DFT results

compound & symmetry & theory & remark & ΔE$_{mix}$ vs. R3m ZrSHBr and R3m ZrOHBr [meV atom⁻¹] \\
\hline
monoclinic Zr$_2$SOH$_2$Br$_2$ & Pm, monoclinic & revTPSS & doubtful: it includes the strain energy of another functional's geometry & 1.461 \\